First-principles data

| Compound | Symmetry | System | Functional | Result |
|---|---|---|---|---|
| TiHf₇O₁₆ | P1 | neutral hafnium vacancy defect, Hf-rich conditions | DFT (r2SCAN) | formation energy 15.1 eV |
| Nb₈InGd₇O₃₂ | C2 | - | DFT (r2SCAN) | density 6.81 g/cm³; energy above competing phases 12 meV/atom; cohesive energy 6.89 eV/atom |
| BO₄₈H₁₆N₁₅Xe₁₆F₃₂ | Cm | - | r2SCAN+D4 | density 3.31 g/cm³; energy above competing phases 182 meV/atom |
| Pt₇Er | Fm3̄m | neutral platinum vacancy defect | r2SCAN with the RPA's correction | energy of a vacancy of Pt with the RPA's correction 1.26 eV |